DFT results

When interstitial H next to interstitial O in zinc-blende SiGe (space group F-43m) (an ordered alloy, net spin 0 μB at charge +1 and 1 μB at charge 0, in a metastable form at charge 0) is calculated with HISS (remark: one charge is never the lowest (negative U); one charge would lose its carrier to a band; depends on the cell's size; such values missed their lab check), the emission width at 0 K (hole capture at charge 0) is 0.05 eV.

We ran HSE on H_i point defect near the interface of a-Al2O3 on a-Si3N4 (z = 4.6 Å into a-Al2O3 (z = 0 at interface 1), nearest bonded atoms 1 O at q = +1 and 1 Al at q = -1) (remark: one site in one model) and found that its net spin moment (charge state -1) is 0.00 μB, its length of the H atom's shortest bond, to Al (charge state -1) is 1.574 Å and its intrinsic atomic orbital (IAO) charge of the H atom (charge state -1) is -0.25 e.